First-principles data

In2Ga6Se7S in P3m1, No. 156, ε_biax = +1% in the (0001) plane, all other strains zero
functional: PET-MAD-S 1.6+D3(BJ) (machine-learned potential)
lowest optical phonon at the zone centre (negative if imaginary): 12.09 cm⁻¹

WTiMo2Te8 in Pmm2
functional: r²SCAN+rVV10
lowest optical phonon at the zone centre (negative if imaginary): 22.99 cm⁻¹

CsO3Cl in R3m, No. 160
functional: PBEsol
lowest optical phonon at the zone centre (negative if imaginary): 71.96 cm⁻¹

B2 RuSi, shear strain of +2.25% between the [110] and [001] directions
functional: r²SCAN
lowest optical phonon at the zone centre (negative if imaginary): 209.2 cm⁻¹